DFT results

We ran LDA on a perovskite-type SrTiO₃/BaZrO₃ superlattice with (110) interfaces (2 and 2 cation planes in turn, stress-free, space group P2, pseudocubic axes a ≤ b, single domain at 0 K and fixed strain) (remark: the same calculation in r2SCAN+rVV10 missed its lab check; the cell is polar, so this may be a frozen ferroelectric's response; omits the quantum motion that keeps real SrTiO3 non-polar) and found that its ⟨ε_s⟩ is 69.7, its cross-plane static dielectric constant κ is 56.8, its ε_s along a is 85.5, its static dielectric constant along b is 89.6 and its total (ionic + electronic) dielectric constant in the c direction is 33.9. We ran r2SCAN+rVV10 on P21/c HfO₂ co-doped with 12.5% La and 6.25% Ti on the cation sublattice, charge-compensated by vacancies on 3.12% of O sites (cell and ions relaxed to zero stress, single Hf₂₆La₄Ti₂O₆₂ SQS cell) (remark: not checked against measurements) and found that its calculated band gap (counting any defect levels) is 3.28 eV. When the reaction [C6H17N2Si]* + Ru(C6H6)(chd) → [C6H17N2Si]Ru(C6H6)* + chd (Ru(C6H6)(chd) = (benzene)(1,3-cyclohexadiene)ruthenium) at a full inhibitor layer of bis(dimethylamino)dimethylsilane (bound by SiMe2(NMe2)2 → SiC6H17N2* + ½ H2; 1.9 per nm²) on bare Ru(0001) slab (surface cell area 1.57 nm²) is calculated with optB88-vdW//r2SCAN+rVV10 (remark: not checked against measurements), the ΔE_r for non-interacting reactants going to non-interacting products is 2.15 eV. We ran r²SCAN on a Zn atom (neighbours O at 1.93, 1.98, 2.01 and 2.33 Å; nearest metal Zn at 2.73 Å; 3.74 Å from the defect) at an O vacancy (charge +1; the missing O was bonded to 2 Ga and 1 Zn; nearest metals Ga at 1.7 Å, Zn at 2.6 Å, Zn at 3.1 Å, Ga at 3.2 Å and Zn at 3.5 Å) in amorphous In-Ga-Zn-O (In:Ga:Zn = 1:3:6) (remark: not checked against measurements; a learned potential made the glass; the isotropic part lacks core polarization; this form is never the stable one in HSE06) and found that its Fermi contact term a_iso for ⁶⁷Zn is 13.4 MHz, its ⁶⁷Zn HFC tensor principal value of least magnitude is 13.3 MHz, its intermediate-magnitude ⁶⁷Zn A-tensor principal component is 13.3 MHz and its zinc-67 principal hyperfine parameter A of largest magnitude is 13.6 MHz. When the elementary step SiHBr₃* + * → SiBr₃* + H* on tetragonal WSi₂(112) with Si termination is calculated with rev-vdW-DF2, the stretched Si-H bond length in the TS geometry (bond breaking) is 1.57 Å, the magnitude of the imaginary frequency at the transition state in the rigid-slab approximation is 96 1/cm, the Q_ads^TS (Bader, net) is -0.30 e and the ZPE correction to the forward barrier is -0.07 eV. We ran RPBE//rev-vdW-DF2 on the Si₃H₈* + I* -> SiH₃SiH₂SiH₂* + HI* step on the Si-terminated Mo₃Si(110) slab and found that its transition-state energy relative to the separately adsorbed reactants is 1.27 eV. We ran optB88-vdW//r2SCAN+rVV10 on H2 adsorbed on a full inhibitor layer of (diethylamino)trimethylsilane (bound by SiMe3(NEt2) + H* → SiC3H9* + C4H11N; 2.8 per nm²) on amorphous SiO2 with 4.1 OH per nm² (1.45 nm² cell) (remark: r2SCAN+rVV10 missed its lab check on layers' densities and losses; one patch of a glass that a learned potential made; the slab has a lower form) and found that its adsorption energy of the intact molecule, negative when bound is -0.05 eV. We ran ωB97M-V/C-PCM//B3LYP-D4 on the aqueous cleavage of the Si-Si bond of Si(SiH3)(OH)2-SiH3 (a cluster model of silicon) by two HF (3 further explicit waters, etchant at 1 mol/L, its parts already together, associative path) (remark: this method missed its lab check; the change with temperature is unreliable) and found that its base-10 logarithm of the per-bond Eyring rate in s⁻¹ at 80 °C and a pre-associated etchant concentration of 1 mol L⁻¹ is -1.3.